First-principles data

We ran r2SCAN+rVV10 on atomic N adsorbed on hydroxylated hexagonal La2O3(0001), with 10.0 OH per nm² (coverage of 0.83 nm⁻²) (remark: one of several forms of this termination; the surface is metastable, as it has a lower form; a bond of the surface opens) and found that its shortest N-La bond length between adsorbate and surface is 2.53 Å and its shortest N-O bond length between adsorbate and surface is 1.33 Å.